Relaxed structures from a DFT study of Pb on Ge's site at the 30° Shockley partial in Ge (Fd-3m)

They can include metastable forms and reference structures, such as a clean host or a free molecule. Learned potentials proposed many of the starting structures, and made any amorphous part.

The defect in the dipole's cell (Ge575Pb, charge -2), relaxed in r2SCAN:
576
Lattice="21.4749 -19.7064 0.976 20.3655 19.7064 -0.8394 0 0 16.0607" pbc="T T T"
Ge 12.519 9.411 -0.333
Ge 28.772 10.253 -0.279
Ge 17.226 6.142 -0.156
Ge 26.492 6.966 -0.194
Ge 26.472 9.414 -0.198
Ge 14.857 10.231 -0.204
Ge 14.891 12.701 -0.181
Ge 21.943 2.86 -0.053
Ge 17.281 3.683 -0.086
Ge 24.244 3.686 -0.084
Ge 24.188 6.14 -0.137
Ge 19.547 6.958 -0.129
Ge 19.529 9.416 -0.141
Ge 21.848 10.234 -0.139
Ge 21.858 12.692 -0.108
Ge 17.229 13.519 -0.113
Ge 24.172 13.514 -0.139
Ge 24.213 15.97 -0.068
Ge 17.298 15.981 -0.027
Ge 19.635 16.808 -0.008
Ge 19.745 -0.418 0.086
Ge 15.2 0.401 0.08
Ge 22.042 0.404 0.059
Ge 12.936 -0.434 0.166
Ge 12.971 -2.903 0.294
Ge 26.884 -2.861 0.251
Ge 29.311 -6.991 0.418
Pb 31.688 -3.564 0.403
Ge 10.748 -6.302 0.462
Ge 31.669 -6.254 0.534
Ge 10.742 -3.897 0.463
Ge 8.412 -7.024 0.586
Ge 6.147 -2.897 0.707
Ge 34.231 -2.78 0.934
Ge 6.203 -0.414 0.879
Ge 3.947 0.425 0.978
Ge 41.299 -0.426 1.114
Ge 39.015 0.417 1.176
Ge 4.23 2.883 1.192
Ge 6.597 3.681 1.271
Ge 34.32 -0.345 1.369
Ge 6.646 6.147 1.363
Ge 34.564 3.768 1.496
Ge 34.584 6.207 1.539
Ge 8.996 6.932 1.58
Ge 32.26 2.989 1.714
Ge 29.958 7.011 1.669
Ge 29.944 9.449 1.695
Ge 11.357 10.237 1.662
Ge 9.6 -0.654 1.8
Ge 11.438 2.804 1.758
Ge 13.756 3.663 1.844
Ge 13.714 6.127 1.754
Ge 27.665 6.16 1.799
Ge 16.041 6.955 1.837
Ge 16.033 9.42 1.817
Ge 25.315 10.229 1.821
Ge 25.317 12.678 1.847
Ge 18.46 2.861 1.944
Ge 25.417 2.868 1.922
Ge 20.771 3.68 1.946
Ge 27.708 3.708 1.851
Ge 20.713 6.136 1.887
Ge 23.026 6.956 1.873
Ge 23.004 9.41 1.863
Ge 18.361 10.237 1.865
Ge 18.382 12.698 1.897
Ge 20.707 13.518 1.911
Ge 30.076 -0.365 2.023
Ge 25.549 0.412 2.009
Ge 20.765 15.976 1.991
Ge 23.085 16.807 1.965
Ge 16.287 -0.423 2.139
Ge 23.25 -0.418 2.054
Ge 11.75 0.381 2.148
Ge 18.586 0.407 2.094
Ge 18.764 -16.816 2.19
Ge 21.085 -15.988 2.166
Ge 21.137 -13.529 2.244
Ge 21.063 -3.692 2.202
Ge 16.419 -2.878 2.227
Ge 23.372 -2.872 2.204
Ge 16.525 -12.687 2.306
Ge 23.463 -12.711 2.259
Ge 16.525 -10.239 2.331
Ge 23.479 -10.249 2.289
Ge 18.836 -9.421 2.289
Ge 25.807 -9.436 2.337
Ge 18.813 -6.967 2.277
Ge 25.8 -6.97 2.315
Ge 21.125 -6.148 2.263
Ge 14.128 -3.714 2.297
Ge 28.049 -3.678 2.325
Ge 14.173 -6.167 2.35
Ge 28.13 -6.147 2.399
Ge 9.584 -3.01 2.438
Ge 32.251 0.63 2.355
Ge 30.493 -10.291 2.509
Ge 11.896 -9.46 2.457
Ge 11.883 -7.022 2.482
Ge 30.322 -2.766 2.52
Ge 32.857 -6.994 2.595
Ge 7.258 -6.218 2.614
Ge 7.281 -3.78 2.659
Ge 35.201 -6.172 2.793
Ge 7.574 0.373 2.802
Ge 35.303 -3.705 2.926
Ge 37.652 -2.897 2.987
Ge 2.834 -0.428 2.98
Ge 0.55 0.415 3.042
Ge 37.908 -0.434 3.185
Ge 35.663 0.43 3.296
Ge 7.799 2.823 3.258
Ge 35.707 2.906 3.456
Ge 10.176 6.071 3.624
Ge 33.43 7.014 3.567
Ge 10.17 3.577 3.694
Ge 31.099 3.885 3.687
Ge 31.094 6.291 3.688
Ge 12.514 6.921 3.74
Ge 12.524 9.4 3.694
Ge 28.789 10.236 3.734
Ge 26.504 6.972 3.818
Ge 26.479 9.421 3.815
Ge 14.857 10.235 3.816
Ge 14.88 12.708 3.843
Ge 14.952 2.85 3.895
Ge 28.859 2.916 3.865
Ge 17.273 3.676 3.932
Ge 24.252 3.685 3.929
Ge 17.219 6.136 3.861
Ge 24.2 6.14 3.876
Ge 19.541 6.955 3.887
Ge 19.528 9.415 3.873
Ge 21.847 10.235 3.875
Ge 21.865 12.694 3.905
Ge 17.222 13.517 3.912
Ge 24.182 13.516 3.873
Ge 24.233 15.974 3.942
Ge 28.893 0.455 3.994
Ge 21.951 2.862 3.96
Ge 17.301 15.978 4.013
Ge 19.63 16.808 4.022
Ge 19.793 -0.416 4.088
Ge 26.637 -0.412 4.069
Ge 15.073 0.398 4.128
Ge 22.091 0.407 4.061
Ge 22.218 -16.82 4.165
Ge 17.642 -15.972 4.225
Ge 24.556 -15.991 4.186
Ge 17.592 -3.698 4.232
Ge 24.534 -3.695 4.244
Ge 19.892 -2.871 4.2
Ge 12.766 -0.461 4.244
Ge 17.674 -13.518 4.293
Ge 24.618 -13.53 4.269
Ge 19.988 -12.7 4.262
Ge 26.957 -12.719 4.336
Ge 19.994 -10.243 4.292
Ge 15.367 -9.423 4.35
Ge 22.312 -9.428 4.294
Ge 15.346 -6.974 4.344
Ge 22.292 -6.97 4.28
Ge 17.651 -6.151 4.287
Ge 24.612 -6.154 4.307
Ge 12.972 -2.906 4.316
Ge 26.839 -2.864 4.285
Ge 13.069 -10.263 4.432
Ge 26.985 -10.249 4.358
Ge 29.336 -6.952 4.433
Ge 29.325 -9.436 4.486
Ge 10.701 -6.173 4.487
Ge 31.674 -6.094 4.54
Ge 10.685 -3.711 4.495
Ge 31.69 -3.596 4.493
Ge 8.409 -7.024 4.602
Ge 6.19 -2.926 4.712
Ge 6.401 -0.461 4.825
Ge 34.088 -2.852 4.9
Ge 4.1 0.406 4.943
Ge 32.316 0.634 4.92
Ge 41.237 -0.426 5.179
Ge 4.253 2.876 5.196
Ge 34.46 -0.416 5.26
Ge 38.953 0.416 5.254
Ge 6.612 3.676 5.266
Ge 6.657 6.146 5.367
Ge 34.584 3.783 5.482
Ge 32.291 2.987 5.593
Ge 34.591 6.218 5.551
Ge 9.003 6.936 5.59
Ge 29.953 7.018 5.736
Ge 29.944 9.454 5.738
Ge 11.349 10.267 5.663
Ge 11.406 2.787 5.789
Ge 13.704 6.112 5.778
Ge 27.656 6.171 5.826
Ge 16.032 9.413 5.832
Ge 25.313 10.227 5.835
Ge 30.258 -0.367 5.901
Ge 25.41 2.871 5.946
Ge 13.739 3.643 5.867
Ge 27.696 3.723 5.868
Ge 20.716 6.137 5.898
Ge 16.034 6.947 5.854
Ge 23.027 6.955 5.883
Ge 23.004 9.409 5.876
Ge 18.362 10.23 5.881
Ge 18.386 12.691 5.91
Ge 25.311 12.674 5.868
Ge 20.712 13.515 5.923
Ge 18.465 2.861 5.955
Ge 20.773 3.681 5.957
Ge 20.779 15.974 6.003
Ge 23.1 16.808 5.974
Ge 16.324 -0.426 6.102
Ge 23.22 -0.417 6.104
Ge 18.612 0.407 6.074
Ge 25.51 0.415 6.073
Ge 18.756 -16.817 6.216
Ge 21.079 -15.985 6.19
Ge 21.051 -3.692 6.225
Ge 16.423 -2.881 6.231
Ge 23.355 -2.872 6.229
Ge 21.133 -13.526 6.263
Ge 16.531 -12.682 6.316
Ge 23.459 -12.704 6.278
Ge 16.527 -10.235 6.347
Ge 23.481 -10.243 6.304
Ge 18.837 -9.419 6.306
Ge 18.81 -6.966 6.298
Ge 25.806 -6.961 6.328
Ge 21.121 -6.148 6.282
Ge 14.134 -3.718 6.318
Ge 28.099 -3.66 6.309
Ge 11.579 0.357 6.272
Ge 11.897 -9.463 6.444
Ge 25.811 -9.428 6.354
Ge 11.888 -7.027 6.444
Ge 14.179 -6.17 6.358
Ge 28.138 -6.132 6.408
Ge 30.432 -2.799 6.406
Ge 30.496 -10.284 6.522
Ge 32.841 -6.951 6.593
Ge 7.251 -6.224 6.635
Ge 9.552 -2.999 6.587
Ge 7.26 -3.788 6.706
Ge 35.186 -6.157 6.818
Ge 35.235 -3.686 6.927
Ge 2.904 -0.425 6.938
Ge 7.39 0.411 6.927
Ge 37.597 -2.887 6.993
Ge 0.619 0.417 7.013
Ge 37.749 -0.416 7.244
Ge 9.529 -0.647 7.263
Ge 7.763 2.845 7.291
Ge 35.447 0.451 7.364
Ge 35.656 2.916 7.474
Ge 10.167 6.078 7.642
Ge 33.431 7.016 7.581
Ge 10.151 3.586 7.717
Ge 31.155 3.702 7.683
Ge 31.139 6.164 7.693
Ge 12.518 9.419 7.697
Ge 12.505 6.934 7.751
Ge 26.488 6.975 7.837
Ge 26.471 9.42 7.833
Ge 14.856 10.236 7.827
Ge 28.772 10.254 7.75
Ge 29.071 0.454 7.927
Ge 14.969 2.844 7.905
Ge 28.865 2.9 7.86
Ge 17.281 3.683 7.944
Ge 24.24 3.689 7.945
Ge 17.227 6.141 7.875
Ge 24.187 6.142 7.893
Ge 19.548 6.956 7.902
Ge 19.531 9.414 7.89
Ge 21.849 10.233 7.891
Ge 14.885 12.707 7.85
Ge 21.859 12.691 7.923
Ge 17.225 13.519 7.917
Ge 24.173 13.513 7.891
Ge 26.764 -0.409 8.046
Ge 21.939 2.862 7.978
Ge 17.29 15.98 8.004
Ge 24.219 15.97 7.961
Ge 19.63 16.809 8.023
Ge 19.741 -0.418 8.116
Ge 15.201 0.398 8.11
Ge 22.037 0.406 8.088
Ge 22.235 -16.818 8.173
Ge 17.614 -15.983 8.244
Ge 24.571 -15.992 8.19
Ge 24.559 -3.688 8.244
Ge 19.875 -2.872 8.218
Ge 12.936 -0.434 8.197
Ge 17.661 -13.524 8.311
Ge 24.626 -13.531 8.277
Ge 19.979 -12.705 8.28
Ge 26.966 -12.725 8.346
Ge 19.994 -10.246 8.308
Ge 22.313 -9.427 8.31
Ge 22.298 -6.967 8.294
Ge 17.638 -6.151 8.305
Ge 24.619 -6.149 8.319
Ge 17.577 -3.696 8.25
Ge 12.971 -2.903 8.324
Ge 26.882 -2.863 8.278
Ge 26.988 -10.253 8.371
Ge 13.05 -10.245 8.448
Ge 15.361 -9.429 8.367
Ge 15.334 -6.98 8.363
Ge 29.332 -6.948 8.447
Ge 29.325 -9.433 8.5
Ge 10.749 -6.302 8.492
Ge 10.743 -3.896 8.493
Ge 31.674 -3.592 8.479
Ge 8.413 -7.023 8.616
Ge 31.667 -6.088 8.561
Ge 6.152 -2.897 8.736
Ge 34.044 -2.838 8.936
Ge 6.204 -0.414 8.909
Ge 3.949 0.426 9.008
Ge 41.298 -0.426 9.145
Ge 39.012 0.417 9.208
Ge 4.231 2.884 9.222
Ge 6.598 3.684 9.3
Ge 34.271 -0.386 9.385
Ge 6.648 6.15 9.393
Ge 34.562 3.77 9.525
Ge 34.583 6.209 9.569
Ge 8.997 6.937 9.61
Ge 32.257 3.002 9.74
Ge 29.956 7.013 9.698
Ge 29.944 9.451 9.725
Ge 11.35 10.265 9.678
Ge 9.601 -0.654 9.83
Ge 11.438 2.804 9.788
Ge 13.717 6.122 9.779
Ge 27.662 6.166 9.826
Ge 16.034 9.421 9.846
Ge 25.414 2.869 9.949
Ge 13.757 3.659 9.872
Ge 27.702 3.717 9.871
Ge 20.713 6.136 9.919
Ge 16.041 6.956 9.866
Ge 23.025 6.956 9.904
Ge 23.005 9.41 9.895
Ge 18.363 10.236 9.894
Ge 25.314 10.231 9.853
Ge 18.382 12.697 9.925
Ge 25.317 12.678 9.879
Ge 20.708 13.517 9.94
Ge 30.089 -0.387 10.021
Ge 25.543 0.413 10.031
Ge 18.459 2.861 9.975
Ge 20.77 3.681 9.977
Ge 20.772 15.976 10.014
Ge 23.089 16.807 9.992
Ge 23.245 -0.417 10.08
Ge 18.585 0.407 10.124
Ge 18.764 -16.817 10.221
Ge 21.085 -15.987 10.197
Ge 21.056 -3.692 10.229
Ge 23.362 -2.872 10.225
Ge 16.286 -0.423 10.171
Ge 11.751 0.38 10.178
Ge 21.138 -13.529 10.274
Ge 16.524 -12.687 10.336
Ge 23.463 -12.71 10.289
Ge 23.481 -10.249 10.318
Ge 18.836 -9.421 10.319
Ge 18.812 -6.967 10.308
Ge 25.799 -6.969 10.344
Ge 21.124 -6.148 10.293
Ge 14.127 -3.714 10.329
Ge 28.079 -3.678 10.326
Ge 16.417 -2.879 10.259
Ge 16.525 -10.238 10.362
Ge 25.809 -9.434 10.367
Ge 14.173 -6.166 10.381
Ge 28.127 -6.144 10.425
Ge 30.399 -2.816 10.394
Ge 32.241 0.645 10.376
Ge 30.495 -10.284 10.536
Ge 11.895 -9.458 10.487
Ge 11.882 -7.021 10.513
Ge 9.586 -3.01 10.469
Ge 32.846 -6.953 10.606
Ge 7.259 -6.219 10.645
Ge 7.283 -3.781 10.69
Ge 35.195 -6.163 10.825
Ge 7.575 0.373 10.832
Ge 35.246 -3.695 10.926
Ge 37.617 -2.895 10.998
Ge 2.835 -0.428 11.009
Ge 0.551 0.416 11.071
Ge 37.896 -0.436 11.21
Ge 35.638 0.402 11.311
Ge 7.799 2.823 11.287
Ge 35.697 2.887 11.478
Ge 33.428 7.016 11.596
Ge 10.169 3.577 11.723
Ge 31.097 3.888 11.715
Ge 10.176 6.07 11.651
Ge 31.092 6.294 11.718
Ge 12.527 9.396 11.701
Ge 12.515 6.918 11.757
Ge 26.504 6.971 11.849
Ge 26.479 9.42 11.847
Ge 14.855 10.238 11.842
Ge 28.789 10.236 11.766
Ge 14.952 2.85 11.925
Ge 28.857 2.915 11.872
Ge 17.219 6.136 11.891
Ge 24.2 6.14 11.907
Ge 19.541 6.956 11.918
Ge 19.528 9.415 11.904
Ge 21.847 10.235 11.906
Ge 14.879 12.713 11.871
Ge 21.865 12.694 11.935
Ge 17.222 13.518 11.937
Ge 24.182 13.516 11.904
Ge 28.881 0.455 11.979
Ge 21.951 2.862 11.991
Ge 17.273 3.676 11.963
Ge 24.252 3.684 11.959
Ge 17.303 15.979 12.015
Ge 24.233 15.974 11.971
Ge 19.631 16.808 12.036
Ge 19.793 -0.415 12.118
Ge 26.628 -0.41 12.089
Ge 22.091 0.407 12.091
Ge 22.219 -16.819 12.194
Ge 24.556 -15.992 12.215
Ge 19.893 -2.871 12.231
Ge 15.073 0.398 12.16
Ge 17.633 -15.981 12.253
Ge 17.67 -13.524 12.322
Ge 24.618 -13.531 12.299
Ge 19.985 -12.704 12.292
Ge 19.992 -10.246 12.322
Ge 22.311 -9.43 12.323
Ge 22.291 -6.971 12.31
Ge 17.651 -6.151 12.318
Ge 24.611 -6.156 12.335
Ge 17.592 -3.698 12.263
Ge 24.532 -3.697 12.252
Ge 12.972 -2.906 12.348
Ge 26.836 -2.864 12.278
Ge 12.767 -0.461 12.275
Ge 26.957 -12.72 12.366
Ge 26.985 -10.25 12.388
Ge 15.367 -9.422 12.38
Ge 15.346 -6.974 12.375
Ge 31.688 -3.599 12.444
Ge 13.068 -10.262 12.461
Ge 29.325 -9.438 12.516
Ge 29.335 -6.954 12.457
Ge 10.701 -6.173 12.518
Ge 10.685 -3.711 12.527
Ge 8.409 -7.024 12.634
Ge 31.672 -6.096 12.574
Ge 6.19 -2.927 12.742
Ge 34.078 -2.855 12.939
Ge 6.402 -0.462 12.855
Ge 32.308 0.641 12.94
Ge 4.1 0.405 12.972
Ge 41.234 -0.427 13.203
Ge 4.252 2.874 13.225
Ge 34.447 -0.419 13.293
Ge 38.949 0.416 13.278
Ge 6.611 3.672 13.295
Ge 6.656 6.141 13.397
Ge 34.583 3.783 13.504
Ge 32.29 2.99 13.622
Ge 34.59 6.218 13.577
Ge 9.002 6.931 13.618
Ge 11.36 10.236 13.675
Ge 11.406 2.787 13.819
Ge 13.703 6.115 13.803
Ge 29.953 7.016 13.768
Ge 29.944 9.452 13.769
Ge 30.224 -0.319 13.894
Ge 13.737 3.645 13.896
Ge 27.703 3.709 13.892
Ge 20.716 6.137 13.929
Ge 27.66 6.161 13.854
Ge 16.034 6.948 13.883
Ge 23.028 6.955 13.914
Ge 16.031 9.414 13.859
Ge 23.003 9.409 13.907
Ge 18.361 10.232 13.91
Ge 25.313 10.226 13.867
Ge 18.387 12.693 13.938
Ge 25.311 12.674 13.899
Ge 18.466 2.861 13.986
Ge 25.412 2.869 13.975
Ge 20.775 3.681 13.988
Ge 20.712 13.517 13.952
Ge 20.774 15.976 14.027
Ge 23.096 16.808 14.001
Ge 16.324 -0.425 14.134
Ge 23.222 -0.419 14.133
Ge 18.614 0.407 14.105
Ge 25.511 0.414 14.101
Ge 18.754 -16.817 14.243
Ge 21.078 -15.986 14.218
Ge 30.326 -2.74 14.25
Ge 21.132 -13.528 14.292
Ge 16.531 -12.683 14.345
Ge 23.458 -12.706 14.307
Ge 23.479 -10.245 14.334
Ge 18.837 -9.419 14.336
Ge 18.811 -6.966 14.328
Ge 21.123 -6.148 14.312
Ge 14.135 -3.718 14.35
Ge 21.06 -3.692 14.252
Ge 28.048 -3.666 14.31
Ge 16.425 -2.88 14.264
Ge 23.369 -2.873 14.253
Ge 11.579 0.357 14.303
Ge 16.527 -10.235 14.376
Ge 25.809 -9.432 14.384
Ge 25.806 -6.964 14.359
Ge 14.179 -6.17 14.389
Ge 28.139 -6.14 14.433
Ge 11.897 -9.464 14.474
Ge 11.887 -7.028 14.476
Ge 30.496 -10.291 14.55
Ge 32.855 -6.996 14.606
Ge 9.55 -2.999 14.618
Ge 7.25 -6.225 14.666
Ge 7.258 -3.789 14.738
Ge 35.189 -6.159 14.853
Ge 35.283 -3.683 14.944
Ge 37.631 -2.887 15.004
Ge 2.902 -0.425 14.966
Ge 0.616 0.414 15.04
Ge 7.389 0.41 14.957
Ge 9.529 -0.647 15.293
Ge 37.753 -0.416 15.27
Ge 7.763 2.844 15.321
Ge 35.454 0.466 15.383
Ge 35.66 2.927 15.498
Ge 33.432 7.013 15.611
Ge 10.151 3.585 15.747
Ge 31.158 3.697 15.717
Ge 10.167 6.076 15.672
Ge 31.14 6.16 15.726
Ge 12.507 6.93 15.78
Ge 14.968 2.848 15.936
Ge 28.868 2.895 15.894
Ge 29.068 0.448 15.965
Ge 26.76 -0.409 16.078
Ge 22.231 -16.822 16.203
Ge 24.566 -15.998 16.22
Ge 19.884 -2.873 16.249
Ge 17.618 -15.979 16.273
Ge 17.663 -13.522 16.34
Ge 24.619 -13.539 16.307
Ge 19.98 -12.703 16.31
Ge 19.995 -10.245 16.338
Ge 22.314 -9.427 16.34
Ge 22.299 -6.967 16.324
Ge 17.639 -6.151 16.335
Ge 17.583 -3.695 16.28
Ge 24.563 -3.688 16.278
Ge 26.957 -12.74 16.376
Ge 26.974 -10.273 16.401
Ge 15.361 -9.43 16.397
Ge 15.334 -6.98 16.393
Ge 24.622 -6.149 16.35
Ge 13.051 -10.247 16.478
Ge 29.306 -9.465 16.53
